With rVV10, we obtain for C16Cl8N2 (P-1) a formation energy of 0.02 eV/atom. Calculations on Al4CuIr2 (R-3m, rhombohedral) with RPA@r2SCAN yield a formation energy of -0.71 eV/atom. Calculations on C12H12Br2Cl2AuN2 (P-1, triclinic) with r2SCAN+D3(BJ) yield a formation energy of -0.13 eV/atom. With PET-OMat-S (machine-learned potential), we obtain for AlMo3 (Fm-3m, cubic) a formation energy of 0.01 eV/atom.